Calculated properties

PBE0@PBE predicts that wurtzite BeO(11-20) (5.4 Å thick) has a theoretical minimum direct energy gap of 8.233 eV. In the lab, bulk BeO (P63mc) shows a band gap of 10.5 eV.

PBE+D3(BJ) predicts that F incorporated on the O sublattice (site 4 of 5) in monoclinic SiO2 [C2] (1/16 substitution) has a theoretical largest eigenvalue gap in the neighborhood of the Fermi level of 5.029 eV and a theoretical HOMO-LUMO energy gap ΔEHL of 0.000 eV. In the lab, undoped SiO2 (α-quartz, P3121) shows a band gap of 8.9 eV.

r2SCAN meta-GGA predicts that rhombohedral YLuAl2O6 (yttrium lutetium aluminum oxide) [R32] (remark: doubtful: it includes the strain energy of another functional's geometry) has a mixing enthalpy with respect to R-3c YAlO3 and R-3c LuAlO3 of 0.770 meV/atom.

DFT (PBE) gives rhombohedral ordered Cd0.5Zn0.5Se [R3m] an a of 4.203 Å, a lattice parameter c of 20.76 Å, a ρ_calc of 5.267 g cm⁻³, an average nearest-neighbor distance ⟨dNN⟩ of 2.531 Å and a minimum distance between any two atoms of 2.474 Å.